Crystal & System & Method & Substitution energy [eV] \\
\hline
wolframite-type InO$_{4}$V & H replacing O (4-fold site), 1 in 32 & GGA-PBEsol & 2.94 \\